Calculated properties

When CsIn₄I₅ (space group I4/m) is calculated with r2SCAN meta-GGA, the mass per unit volume is 4.433 g/cm³, the avg. NN distance rNN is 3.401 Å, the a-axis lattice constant is 11.30 Å, the lattice parameter c is 7.197 Å and the average distance from the Cs site to its 6 nearest neighbors is 3.736 Å. When YGaH₆ (space group R3̄m) is calculated with DFT (PBEsol), the atomic volume is 8 Å³ per atom. We ran PBEsol+DMFT on MgHfPdIn (space group F4̄3m) and found that its largest lasting magnetic moment of any d shell in the paramagnetic regime is 0.017 μB, its max. instantaneous d moment is 0.724 μB and its quasiparticle mass renormalisation is 1.007. We ran PET-OMAD-S (machine-learned potential) on Ca₃Al₂Se₆ (space group R3) and found that its atomic volume is 28 Å³ per atom.